Benchmark for Ce7Rh3 (P63mc)

Band gap: calculated: DFT (r2SCAN) 0.00 eV | expt.: 0 eV (Th7Fe3 type, a metal, no gap)